Calculated properties

DFT-PBEsol run on iridium in Fm-3m, randomly distributed substitutional Mo on Ir sites, 2.9 defects per 100 lattice sites finished: d_min(Mo–Mo) = 2.79 Å, d_min(Mo–Ir) = 2.65 Å, d_min(Ir–Ir) = 2.67 Å